r²SCAN+rVV10 run on C10H9N3O4 [No. 2] finished: enthalpy of formation = -0.13 eV atom⁻¹
r²SCAN+rVV10 run on neptunium hafnium sulfide (NpHfS4) [No. 12] finished: enthalpy of formation = -1.75 eV atom⁻¹
DFT (r2SCAN) run on scandium rhodium boride (Sc2Rh6B) [No. 225] finished: enthalpy of formation = -0.81 eV atom⁻¹
DFT (r2SCAN) run on Y-Ag-Zn compound Y3Ag5Zn6 [No. 71] finished: enthalpy of formation = -0.28 eV atom⁻¹
DFT (r2SCAN) run on Mo-Mn-Ga compound MoMnGa [No. 107] finished: enthalpy of formation = -0.06 eV atom⁻¹
r²SCAN+rVV10 run on C15H21N2P [No. 2] finished: enthalpy of formation = -0.10 eV atom⁻¹
DFT (r2SCAN) run on Pt2CuGa3 [R-3c] finished: enthalpy of formation = -0.49 eV atom⁻¹
DFT (r2SCAN) run on Y4PdGa [C2/c] finished: enthalpy of formation = -0.49 eV atom⁻¹
r²SCAN+rVV10 run on Ca-Pd-Bi compound Ca2PdBi2 [No. 12] finished: enthalpy of formation = -0.81 eV atom⁻¹
r²SCAN+rVV10 run on radium arsenide (RaAs) [No. 189] finished: enthalpy of formation = -1.14 eV atom⁻¹
DFT (r2SCAN) run on Cu-Au-Sn compound Cu2Au8Sn [No. 12] finished: enthalpy of formation = -0.01 eV atom⁻¹
r²SCAN+rVV10 run on Ba-Sr-Pd compound BaSr2Pd2 [No. 36] finished: enthalpy of formation = -0.47 eV atom⁻¹
r²SCAN+U run on ordered Ba0.5Sr0.5NiO3 [No. 187] finished: enthalpy of formation = -1.85 eV atom⁻¹
DFT (r2SCAN) run on Mg-Pd-Al compound Mg3Pd4Al7 [No. 12] finished: enthalpy of formation = -0.52 eV atom⁻¹
DFT (r2SCAN) run on Rh2CoSb [I4/mmm] finished: enthalpy of formation = -0.24 eV atom⁻¹
DFT (r2SCAN) run on Ag-Au-Zn compound Ag2Au2Zn7 [No. 12] finished: enthalpy of formation = -0.11 eV atom⁻¹
r²SCAN+rVV10 run on barium lanthanum copper telluride (BaLaCuTe3) [No. 63] finished: enthalpy of formation = -1.53 eV atom⁻¹
DFT (r2SCAN) run on scandium nickel germanide (Sc9Ni5Ge8) [No. 71] finished: enthalpy of formation = -0.81 eV atom⁻¹
DFT (r2SCAN) run on barium tin germanide (BaSn2Ge2) [No. 139] finished: enthalpy of formation = -0.26 eV atom⁻¹
DFT (r2SCAN) run on erbium iron silicide (ErFe2Si2) [No. 139] finished: enthalpy of formation = -0.59 eV atom⁻¹
r²SCAN+rVV10 run on C10H14Cl2N4OZn [No. 2] finished: enthalpy of formation = -0.24 eV atom⁻¹
r²SCAN+U run on radium calcium uranium oxide (Ra4CaU3O12) [No. 12] finished: enthalpy of formation = -3.41 eV atom⁻¹
DFT (r2SCAN) run on BaEuCl2F2 [P4mm] finished: enthalpy of formation = -3.55 eV atom⁻¹
DFT (r2SCAN) run on Zr-Nb-Fe compound Zr3NbFe4 [No. 123] finished: enthalpy of formation = -0.01 eV atom⁻¹